Calculations on the (110) face of lithium strontium tin telluride Li2SrSnTe4 (I-42m) with r²SCAN+rVV10 yield a surface energy of 0.41 J/m2.